First-principles data

formula & space group & system & theory & remark & result \\
\hline
an O vacancy near the interface of Al2O3 on In0.5Ga0.5As(110) & - & 0.8 Å into the amorphous Al2O3 from interface 2, the lower (110) face of In0.5Ga0.5As against Al2O3, at a site bonded to 2 Al + 1 Ga & DFT-HSE06 & one site in one model; one charge is only metastable; includes a wider rearrangement of the stack; this method missed its lab check & (0/-1) charge transition level above the VBM of In$_{0.5}$Ga$_{0.5}$As 0.67 eV; energy from the 0/-1 defect transition level up to the In$_{0.5}$Ga$_{0.5}$As CBM -0.15 eV; E(0/-1) − E$_V$, with E$_V$ of amorphous Al$_2$O$_3$ 3.98 eV; energy from the 0/-1 transition level up to the amorphous Al$_2$O$_3$ CBM 1.46 eV \\
cubic Al$_3$GaP$_4$ & P-43m & Zr$_{Al}$ defect, an ordered alloy, with the pure elements as reservoirs & DFT-HSE06 & a hybrid suits this metal reservoir poorly; not checked against measurements & defect formation enthalpy with the Fermi energy at midgap 0.80 eV; most stable charge state with the Fermi level at midgap 1 e; defect formation energy at the valence band maximum (q = +1) -0.36 eV; defect formation energy at the valence band maximum (q = 0) 1.24 eV \\
solid In2(C6H12NO)2(Me)4 (C6H12NO has SMILES CC([O-])=NC(C)(C)C) & - & molecular crystal, space group P-1, hypothetical packing copied from the Al analogue & r2SCAN-D4//rev-vdW-DF2 & the same calculation in rev-vdW-DF2 missed its lab check on differences between like compounds; melting and decomposition are ignored; this method overstates metal-organics' vapor pressures, on average over tenfold & decimal logarithm of the saturated vapour pressure in Pa at 25 °C 0.2 \\
OH-saturated 4H-SiC(0001), each outermost Si carrying one OH & - & ordered monolayer of the aminosilane C8H21NSi (O-H* + R-SiMe2(NMe2) → O-SiMe2R* + HNMe2, R = butyl) & rev-vdW-DF2 & not checked against measurements; on the hexagonally stacked one of this polytype's two terraces; a small difference, which magnifies errors; at one density or more, the reference surface relaxed to a lower form & incremental reaction energy per added molecule (2.44 → 3.05 nm⁻², negative if exothermic) -0.4 eV \\
gaseous LaCl2(OSiMe3)⁻ & - & doublet, anion of: dichloro(trimethylsiloxo)lanthanum & ωB97X-D3(BJ) & - & Hirshfeld partial charge on lanthanum 0.31 e; Hirshfeld charge q(Cl) per atom -0.43 e; sum of Hirshfeld atomic charges over the OSi(CH3)3 ligand -0.46 e; Hirshfeld ρ$_s$(La) 0.94; Hirshfeld N$_α$ − N$_β$ for each Cl atom 0.01; Hirshfeld spin on OTMS 0.03 \\
alpha-GaN & - & nearest-neighbor F$_{N}$–Mn$_{Ga}$ pair, charge +2, spin 2, about Cs symmetry, nucleus: Ga with 4 N at 1.93 to 1.95 Å, 3.25 Å from the atom with the most spin, mean of 2 alike & PBEsol on HSE06 geometries & the isotropic part lacks core polarization & gallium-69 contact hyperfine constant 21.0 MHz; dipolar hyperfine coupling T(⁶⁹Ga) (A∥ = A$_{iso}$ + 2T) 1.45 MHz \\
HF adsorbed on Si-terminated IrSi(011) (axes b < a < c) precovered with 5.1 F per nm² & - & 1.57 nm² cell & rev-vdW-DF2 & - & q$_{ads}$ (Bader) -0.01 e; adsorbate-induced work function change -0.07 eV; highest-frequency harmonic mode of the adsorbate 3661 cm-1 \\
α-cristobalite SiO2(101) with 4.9 single silanols per nm² & - & band of the Hf-O stretch of OH bonded to Hf (mixed with the bend of OH bonded to Hf; the 3rd highest in wavenumber of 3 such; 2 modes per cell) at the reacting site before the step Hf-O-H* + AlMe3 → Hf-O-AlMe2* + CH4 (earlier: HfCl4 binds at O-H and loses Cl as HCl, then H2O replaces the grafted group's Cl with OH, releasing HCl (three times)), 1.6 nm² cell & r2SCAN+rVV10 & such values missed their lab check in r2SCAN+rVV10 & harmonic wave number of the lowest-energy mode in the band 536 cm-1; ν̃_harm of the band's highest-wavenumber component 552 cm-1; harmonic vibrational wavenumber for light polarised along the surface normal 538 cm-1; IR frequency in the harmonic approximation, with the E-field along the surface 546 cm-1 \\
cobalt interstitial in amorphous GeS$_2$ & - & mean over cells' lowest sites & PBEsol on r2SCAN geometries & not checked against measurements; a learned potential made the glass; the guest binds to a flaw of the glass in some cells; charge or spin leaves the guest in some cells; inside a band & (+2/+1) thermodynamic transition level above the valence band edge -0.39 eV \\
single Zn adatom on clean GaAs(110) & - & - & transition-state theory on r2SCAN+rVV10 & this method missed its lab check on barriers; a lower route may have been missed & surface-diffusion hop rate per path, second-lowest-barrier direction, 25 °C 0.064 s⁻¹; surface-diffusion hop rate per path, second-lowest-barrier direction, 100 °C 55 s⁻¹; surface-diffusion hop rate per path, second-lowest-barrier direction, 250 °C 120000 s⁻¹; surface-diffusion hop rate per path, second-lowest-barrier direction, 400 °C 8.9e+06 s⁻¹ \\
HF + HCl attack on the B-O bond of the borosilicate glass cluster BF$_2$-OSi(OH)$_3$, aqueous phase & - & 3 further explicit waters, etchant at 1 mol/L, its parts already together, associative path & r2SCAN-D4/SMD//B3LYP-D4 & this method missed its lab check; the change with temperature is unreliable; rough, as its top isn't a saddle & base-10 logarithm of the per-bond Eyring rate in s⁻¹ at 80 °C and a pre-associated etchant concentration of 1 mol L⁻¹ 2.8 \\
gaseous GeH(OMe) & - & name: hydrido(methoxo)germanium & G0W0@ωB97X-D3(BJ)//ωB97X-D3(BJ) & - & ionisation energy of occupied level 1, counted from the highest, degenerate levels grouped 9.4 eV; ionisation energy of occupied level 2, counted from the highest, degenerate levels grouped 11.1 eV; ionisation energy of occupied level 3, counted from the highest, degenerate levels grouped 14.3 eV; ionisation energy of occupied level 4, counted from the highest, degenerate levels grouped 15.4 eV; ionisation energy of occupied level 5, counted from the highest, degenerate levels grouped 15.6 eV; ionisation energy of occupied level 6, counted from the highest, degenerate levels grouped 17.7 eV \\
Mg-alloyed BaZrO$_3$ perovskite with 1 Mg on the Ba sublattice per 8 formula units & - & stress-free, space group Amm2 & r2SCAN+rVV10 & not checked against measurements & O contribution to the valence band maximum 0.99; Zr-projected weight of the conduction band edge 0.86; O-projected weight of the conduction band edge 0.08; Ba-projected weight of the conduction band edge 0.06 \\
amorphous In-Ga-Zn-O (In:Ga:Zn = 1:3:6) & - & O atom (bonded to 3 Zn; to 1 In and 2 Zn without the defect; 2.44 Å from the defect) at an O vacancy (charge +2; the missing O was bonded to 1 In, 1 Ga and 2 Zn; nearest metals Ga at 2.2 Å, Zn at 2.2 Å, Zn at 2.3 Å, In at 2.5 Å and Zn at 2.9 Å) & HSE06 on r2SCAN geometries & such values missed their lab check; a learned potential made the glass & C_Q(¹⁷O) 3.14 MHz \\
amorphous InZnO_x (In/Zn = 2/1) & - & In atom (bonded to 4 O; 3.79 Å from the defect) at an O vacancy (charge 0; the missing O was bonded to 3 In and 1 Zn; nearest metals In at 1.6 Å, In at 2.1 Å, In at 2.4 Å, Zn at 2.7 Å and In at 3.7 Å) & HSE06 on r2SCAN geometries & such values missed their lab check, which had only other elements; a learned potential made the glass; it may ionize in a larger cell; the sign means little, as η is near 1 & ¹¹⁵In NMR quadrupolar coupling parameter C_Q -267 MHz \\
amorphous In-Ga-Zn-O (In:Ga:Zn = 1:1:2) & - & Zn atom (neighbours O at 1.90, 1.92 and 2.05 Å; nearest metal Zn at 2.88 Å; 2.09 Å from the defect) at an O vacancy with one H 4.0 Å away (charge 0; as H on metal; the missing O was bonded to 2 In and 2 Zn; the metals nearest to the vacant site are Ga at 1.8 Å, In at 2.0 Å, Zn at 2.1 Å, Zn at 2.8 Å and Zn at 3.3 Å) & LAK on r2SCAN geometries & not checked against measurements; a learned potential made the glass; the isotropic part lacks core polarization; this form is never the stable one in HSE06 & ⁶⁷Zn isotropic hyperfine parameter A$_{iso}$ 19.3 MHz; ⁶⁷Zn hyperfine coupling A$_{xx}$ (smallest-magnitude principal value) 10.9 MHz; intermediate-magnitude ⁶⁷Zn A-tensor principal component 15.9 MHz; principal ⁶⁷Zn HFCC (largest in magnitude) 31.1 MHz \\
Ir(MeCp)(cod) adsorbed on Ir(111) precovered with 5.6 CO per nm² & - & 1.61 nm² cell, cod: 1,5-cyclooctadiene & rev-vdW-DF2 & - & minimum adsorbate–surface C–Ir distance 2.31 Å; longest Ir-C bond length in the adsorbate 2.43 Å; longest carbon-carbon bond length in the adsorbate 1.54 Å \\
C-type La$_2$O$_3$ & - & Pt$_{La}$ defect, on the 24d site with 6 O neighbours at a mean 2.45 Å & DFT-r2SCAN & the spin is unsure & number of unpaired spins in charge state -3 0.0; μ_Pt in the PAW sphere at defect charge state q = +4 0.93 μ_B; μ_Pt in the PAW sphere at defect charge state q = +3 0.76 μ_B; μ_Pt in the PAW sphere at defect charge state q = +2 0.43 μ_B; μ_Pt in the PAW sphere at defect charge state q = 0 0.55 μ_B \\
Co on Pd's site in free-standing monolayer PdS2 (pentagonal) & - & - & r2SCAN+rVV10 & - & stable charge state at midgap Fermi level 0.00 e \\
amorphous InZnO_x (In/Zn = 1/1) & - & O atom (bonded to 3 In; to 3 In and 1 Zn without the defect; 2.71 Å from the defect) at interstitial H (charge +1; as a hydroxyl; nearest metals Zn at 2.5 Å, Zn at 2.5 Å, In at 2.7 Å, In at 3.0 Å and In at 3.0 Å) & DFT-r2SCAN & not checked against measurements; a learned potential made the glass; without the cell's charged background, about 0.2 eV higher per unit of positive charge; with the core hole its sign may differ & O 1s BE shift (initial state only) vs. mean O BE of the defect-free film -0.16 eV; initial-state O 1s core-level shift (CLS) from the same atom's binding energy in the pristine structure -0.22 eV \\
amorphous In-Ga-Zn-O (In:Ga:Zn = 5:1:6) & - & O atom (bonded to 3 In and 1 Ga at 1.90 to 2.29 Å), defect-free, quenched sample 6 & HSE06 on r2SCAN geometries & such values missed their lab check; a learned potential made the glass & C_Q(¹⁷O) -2.19 MHz \\
an interstitial O2 molecule in amorphous In-Zn oxide (In:Zn = 1:5) & - & at a site beside a void where it rests at charge 0 as a triplet O2 molecule, with O bonded to Zn at 2.33 Å, Zn at 2.38 Å, Zn at 2.41 Å, and O bonded to Zn at 2.23 Å, Zn at 2.45 Å & DD-PBE0 & a learned potential made the glass; not checked against measurements, and a related check on crystals missed; one site in one model & (-1/-2) thermodynamic transition level below the conduction band edge 0.52 eV \\
oxygen-vacancy–fluorine complex near the interface of a-Al$_2$O$_3$-capped β-Ga$_2$O$_3$(-201) & - & 3.1 Å into the amorphous Al2O3 from interface 1 & DFT-r2SCAN & one site in one model; a lower structure may be missing; not checked against measurements & binding energy (positive if bound) relative to a free F atom (Fermi level at the VBM of β-Ga2O3) 3.38 eV; binding energy (positive if bound) relative to a free F atom (Fermi level at mid-gap of β-Ga2O3) 4.89 eV; binding energy (positive if bound) relative to a free F atom (Fermi level at the CBM of β-Ga2O3) 6.40 eV \\
Si(001)-2×1 without spectator adsorbates & - & band of the bend of SiH bonded to two Ge and Si (the higher in wavenumber of 2 such; one mode per cell) at the reacting site after the step SiH2* → SiH* + H* (bridging neighbouring atoms of two dimers in one row (Ge and Ge)), 2.4 nm² cell & DFT-PBEsol & not checked against measurements; the product may have lower forms & integrated IR absorption intensity per cell, polarised along the surface normal 0.0 km/mol \\
an O vacancy near the interface of Al2O3 on Ga-terminated GaAs(001) & - & 0.1 Å into the amorphous Al2O3 from interface 2, the lower cation-terminated (001) face of GaAs against Al2O3, at a site bonded to 1 Al + 2 Ga & DFT-HSE06 & one site in one model; one charge is only metastable; this method missed its lab check & (+1/0) charge transition level above the VBM of GaAs -0.25 eV; energy from the +1/0 defect transition level up to the GaAs CBM 1.49 eV; E(+1/0) − E$_V$, with E$_V$ of amorphous Al$_2$O$_3$ 2.52 eV; energy from the +1/0 transition level up to the amorphous Al$_2$O$_3$ CBM 2.92 eV \\
Ga vacancy point defect near the junction of GaN(0001) and Al$_{0.25}$Ga$_{0.75}$N lattice-coherent with it in the plane & - & 4.2 Å into the GaN from interface 2, the N face, (000-1), of GaN against Al0.25Ga0.75N, at a site bonded to 4 N & TASK & one site in one model; the defect moves or rebonds away from this site; a broken-symmetry spin state; the same calculation in HSE06 missed its lab check & disproportionation energy U_eff for 2 D^q → D^(q+1) + D^(q−1), q = +1 0.42 eV \\
rhombohedral AlLaO$_3$ & - & chromium hopping between interstitial positions, path: the lowest for long-range travel, charge +2 & DFT-PBEsol & rough, as the host's stress is far from linear; a rival form or path lies close; not checked against measurements & pressure derivative of the migration barrier, dE_m/dP 4.6 Å3 \\
GaP(110) slab, otherwise clean & - & reaction AsH3(g) + Cl* → AsH2* + HCl(g) (exchange with a surface group; the molecule's H atom bonds to the surface group's Cl atom, and the rest of the molecule stays on the surface) at a surface Ga atom, a neighbouring P bears H, 1.25 nm² cell & r2SCAN+rVV10 & not checked against measurements; the barrier may be largely the molecule's release from another site & barrier height ΔE‡ referenced to the adsorbed reactant state 1.38 eV; barrier height measured from the separated reactants 0.41 eV; reverse barrier height measured from the adsorbed product state 0.03 eV; maximum rise in energy from any state to a later one on the full reaction and desorption profile 1.80 eV \\
transition state of the gas-phase protolysis MoH2(EtCp)2 + HCl → MoH(EtCp)2Cl + H2 & - & singlet path & ωB97X-D3(BJ) & - & r_Mo–H (breaking bond) 2.35 Å; Mo-H Mayer bond order (breaking bond) 0.20; r_H–Cl (breaking bond) 2.18 Å; H-Cl Mayer bond order (breaking bond) 0.08; Mo-Cl distance (forming bond) 3.17 Å; BO_Mayer(Mo–Cl) of the forming bond 0.37 \\
amorphous In-Ga-Zn-O (In:Ga:Zn = 2:1:3) & - & O atom (bonded to 2 In, 1 Ga and 1 Zn; to 1 In, 1 Ga and 1 Zn without the defect; 2.33 Å from the defect) at an O vacancy with one H 2.2 Å away (charge -1; as H on metal; the missing O was bonded to 1 Ga and 2 Zn; the metals nearest to the vacant site are In at 1.6 Å, In at 1.8 Å, Ga at 2.5 Å, Zn at 2.6 Å and Zn at 3.2 Å) & HSE06 on r2SCAN geometries & such values missed their lab check; a learned potential made the glass; the structure isn't a minimum in HSE06; metals trap two of the electrons, and in HSE06 such forms are almost never as stable as charge +1; includes a lasting rearrangement of the glass & C_Q(¹⁷O) 2.23 MHz \\
Rh(CH$_2$CHCH$_2$)$_3$* + O* -> Rh(CH$_2$CHCH$_2$)$_2$* + CH$_2$CHCH$_2$O* on Rh (111) & - & - & r2SCAN+rVV10//rev-vdW-DF2 & this method puts whole depositions too far uphill; the slab's lower magnetic state isn't used & reaction energy relative to isolated adsorbed species, without coadsorbate interactions -1.41 eV \\
Ge4SeS3 & P-1 & interstitial As, an ordered alloy & r2SCAN+rVV10 & this charge state isn't settled & d$_{min}$(As–S), q = +1 2.16 Å \\